{"formula": "one gold atom on free-standing monolayer 1H-MoS2 with a vacancy of one molybdenum and all its six sulfur neighbours", "case": "at the site where it adsorbs", "xc": "r²SCAN+rVV10", "Bader effective charge of Au, positive for electron loss [e]": -0.79, "site-projected moment of Au (Hirshfeld scheme) [Bohr magnetons]": 0.06, "N↑ − N↓ [Bohr magnetons]": 1, "shortest Au-Mo distance [Å]": 2.94}
{"formula": "bare Ru(0001)", "case": "reaction HfCl4 → HfCl3* + Cl* at a full inhibitor layer of benzotriazole (bound by benzotriazole → C6H5N3*; 1.9 per nm²), less one molecule per cell,, 1.57 nm² cell", "xc": "optB88-vdW//r²SCAN+rVV10", "remark": "not checked against measurements", "ΔE‡ relative to the separated reactants [eV]": -2.59, "reaction barrier from the adsorbed state [eV]": 0.08, "ΔETS = ETS(with inhibitor) − ETS(without inhibitor), best site on each surface [eV]": -0.34, "final-state energy with products adsorbed, relative to reactants at infinite separation [eV]": -2.61}
{"formula": "beta-Si3N4", "case": "silicon vacancy, minimum-energy configuration at every charge state", "xc": "HSE06", "remark": "the supercell may bias an open shell's anisotropy; not checked against measurements", "hydrostatic strain-induced shift in formation energy for charge state q = 0 at ΔV/V = -1.5% [meV]": -49, "hydrostatic strain-induced shift in formation energy for charge state q = 0 at ΔV/V = +1.5% [meV]": 21, "formation enthalpy change of the defect in charge state 0 with -2% equibiaxial strain in the (001) plane [meV]": -264, "formation enthalpy change of the defect in charge state 0 with +2% equibiaxial strain in the (001) plane [meV]": 55, "strain-induced shift in formation energy for the lowest-energy defect orientation, uniaxial stress along [100], -1% strain, q = 0 [meV]": -118, "strain-induced shift in formation energy for the lowest-energy defect orientation, uniaxial stress along [100], +1% strain, q = 0 [meV]": -25}
{"formula": "amorphous In-Ga-Zn-O (In:Ga:Zn = 3:1:2)", "case": "Ga atom (bonded to 5 O; 3.77 Å from the defect) at interstitial H (charge +1; as a hydroxyl; nearest metals Ga at 2.7 Å, In at 2.8 Å, In at 2.8 Å, In at 2.8 Å and Zn at 2.9 Å)", "xc": "r2SCAN", "remark": "not checked against measurements; a learned potential made the glass; includes a lasting rearrangement of the glass; without the cell's charged background, about 0.2 eV higher per unit of positive charge; with the core hole its sign may differ", "initial-state Ga 1s core-level binding energy shift relative to the Ga average in the defect-free film [eV]": -0.08, "initial-state chemical shift of the Ga 1s XPS binding energy from the same atom's defect-free value [eV]": 0.01}
{"formula": "gas-phase dissociative electron attachment e⁻ + Si(OMe)(OEt) → Si(OEt)⁻ + OCH3", "xc": "CCSD(T)//ωB97X-D3(BJ)", "remark": "not checked against measurements", "Eth (thermochemical, 0 K) [eV]": 4.37}
{"formula": "gas-phase dissociative electron attachment e⁻ + WO2(OH)(OtBu) → WO2(OH)⁻ + OtBu", "xc": "ωB97M-V//ωB97X-D3(BJ)", "remark": "not checked against measurements", "Eth (thermochemical, 0 K) [eV]": 2.58}
{"formula": "(111) CaF2 surface", "case": "reaction Ca* + F* + Al(CH3)3(g) → Ca(CH3)* + AlF(CH3)2(g) at a top Ca atom (originally bonded to 7 F), periodic surface cell, 1.52 nm² in area", "xc": "rev-vdW-DF2//r²SCAN+rVV10", "remark": "not checked against measurements", "reaction energy of the ligand's uptake [eV]": 1.04}
{"formula": "gas-phase dissociative electron attachment e⁻ + SiH2(NHMe2) → SiH(NHMe2)⁻ (as loosely held pieces) + H", "xc": "PBE0-D3(BJ)//ωB97X-D3(BJ)", "remark": "not checked against measurements", "Eth (thermochemical, 0 K) [eV]": 2.93}